r²SCAN+U predicts that CoPO₄·H₂O (C2/c) (non-spin-polarized) has a formation energy from the elements of -1.66 eV per atom.
r²SCAN+rVV10 gives CdCs₂IBr₃ (P2₁/m) a mean atomic volume of 41.4 A^3/atom.